With DFT-PBEsol, we obtain for Al3 Ca3 Cu1 Ge2 (space group P-62m) an electrical resistivity at 300 K of 30 uOhm cm.